{"formula": "Al₂SnO₄", "sg": "Ama2", "case": "holes", "xc": "HSE06+SOC", "maximum power factor divided by relaxation time at 300 K [×10¹⁰ W/(m K² s)]": 17, "maximum power factor divided by relaxation time at 600 K [×10¹⁰ W/(m K² s)]": 27, "maximum power factor divided by relaxation time at 900 K [×10¹⁰ W/(m K² s)]": 31}
{"formula": "Bi₂MgS₄", "sg": "C2/m", "case": "holes", "xc": "HSE06+SOC", "maximum power factor divided by relaxation time at 300 K [×10¹⁰ W/(m K² s)]": 8.0, "maximum power factor divided by relaxation time at 600 K [×10¹⁰ W/(m K² s)]": 14, "maximum power factor divided by relaxation time at 900 K [×10¹⁰ W/(m K² s)]": 21}
{"formula": "Y3SbO3", "sg": "C2/m", "case": "electrons", "xc": "r2SCAN+SOC", "remark": "The undoped crystal's own electrons and holes change the coefficient by 10 μV/K or more up to 10¹⁹ per cm³ at 600 K and up to 10²⁰ at 900 K, and the second set's often at heavier doping and lower temperature too. Those values, of which some even have their sign reversed, hang on the gap, and on giving electrons and holes the same relaxation time. r2SCAN usually makes a gap too narrow. HSE06 gives these bands a gap of 0.95 eV", "maximum power factor divided by relaxation time at 300 K [×10¹⁰ W/(m K² s)]": 13, "maximum power factor divided by relaxation time at 600 K [×10¹⁰ W/(m K² s)]": 19, "maximum power factor divided by relaxation time at 900 K [×10¹⁰ W/(m K² s)]": 24}
{"formula": "Ag2SnSe3", "sg": "Imm2", "case": "electrons", "xc": "r2SCAN+SOC", "remark": "The undoped crystal's own electrons and holes change the coefficient by 10 μV/K or more up to 10¹⁹ per cm³ at 300 K, up to 10²⁰ at 600 K and up to 10²⁰ at 900 K, and the second set's often at heavier doping and lower temperature too. Those values hang on the overlap, and on giving electrons and holes the same relaxation time. r2SCAN can close a real gap", "maximum PF/τ at 600 K with a Seebeck coefficient of at least 100 μV/K in magnitude [×10¹⁰ W/(m K² s)]": 17}
{"formula": "ZnCl2", "sg": "P42/nmc", "case": "electrons", "xc": "HSE06+SOC", "maximum power factor divided by relaxation time at 300 K [×10¹⁰ W/(m K² s)]": 2.5, "maximum power factor divided by relaxation time at 600 K [×10¹⁰ W/(m K² s)]": 7.0, "maximum power factor divided by relaxation time at 900 K [×10¹⁰ W/(m K² s)]": 13}
{"formula": "CaZnSn", "sg": "P6₃/mmc", "case": "electrons", "xc": "r2SCAN+SOC", "remark": "The undoped crystal's own electrons and holes change the coefficient by 10 μV/K or more up to 10²¹ per cm³ at 300 K, up to 10²¹ at 600 K and up to 10²¹ at 900 K, and the second set's often at heavier doping and lower temperature too. Those values hang on the overlap, and on giving electrons and holes the same relaxation time. r2SCAN can close a real gap. HSE06 gives these bands no gap", "maximum power factor divided by relaxation time at 300 K [×10¹⁰ W/(m K² s)]": 18, "maximum power factor divided by relaxation time at 600 K [×10¹⁰ W/(m K² s)]": 56, "maximum power factor divided by relaxation time at 900 K [×10¹⁰ W/(m K² s)]": 85}
{"formula": "Sr₂PtO₃", "sg": "Immm", "case": "electrons", "xc": "r2SCAN+SOC", "remark": "The undoped crystal's own electrons and holes change the coefficient by 10 μV/K or more up to 10¹⁸ per cm³ at 600 K and up to 10¹⁹ at 900 K, and the second set's often at heavier doping and lower temperature too. Those values hang on the gap, and on giving electrons and holes the same relaxation time. r2SCAN usually makes a gap too narrow. HSE06 gives these bands a gap of 1.98 eV", "maximum power factor divided by relaxation time at 300 K [×10¹⁰ W/(m K² s)]": 37, "maximum power factor divided by relaxation time at 600 K [×10¹⁰ W/(m K² s)]": 67, "maximum power factor divided by relaxation time at 900 K [×10¹⁰ W/(m K² s)]": 93}
{"formula": "TlC₃H₂S", "sg": "P1̄", "case": "holes", "xc": "HSE06+SOC", "maximum power factor divided by relaxation time at 300 K [×10¹⁰ W/(m K² s)]": 15, "maximum power factor divided by relaxation time at 600 K [×10¹⁰ W/(m K² s)]": 25, "maximum power factor divided by relaxation time at 900 K [×10¹⁰ W/(m K² s)]": 28}
{"formula": "NaInSe₂", "sg": "R3̄m", "case": "holes", "xc": "r2SCAN+SOC", "maximum power factor divided by relaxation time at 300 K [×10¹⁰ W/(m K² s)]": 35, "maximum power factor divided by relaxation time at 600 K [×10¹⁰ W/(m K² s)]": 69, "maximum power factor divided by relaxation time at 900 K [×10¹⁰ W/(m K² s)]": 96}
{"formula": "defect chalcopyrite CdGa2Te4", "sg": "I-4", "case": "electrons", "xc": "r2SCAN+SOC", "maximum power factor divided by relaxation time at 300 K [×10¹⁰ W/(m K² s)]": 13, "maximum power factor divided by relaxation time at 600 K [×10¹⁰ W/(m K² s)]": 40, "maximum power factor divided by relaxation time at 900 K [×10¹⁰ W/(m K² s)]": 67}
{"formula": "cubic Na3PSe4", "sg": "I-43m", "case": "electrons", "xc": "HSE06+SOC", "maximum power factor divided by relaxation time at 300 K [×10¹⁰ W/(m K² s)]": 2.9, "maximum power factor divided by relaxation time at 600 K [×10¹⁰ W/(m K² s)]": 7.9, "maximum power factor divided by relaxation time at 900 K [×10¹⁰ W/(m K² s)]": 14}
{"formula": "CuSbS₃", "sg": "R3̄", "case": "holes", "xc": "HSE06+SOC", "maximum power factor divided by relaxation time at 300 K [×10¹⁰ W/(m K² s)]": 26, "maximum power factor divided by relaxation time at 600 K [×10¹⁰ W/(m K² s)]": 54, "maximum power factor divided by relaxation time at 900 K [×10¹⁰ W/(m K² s)]": 81}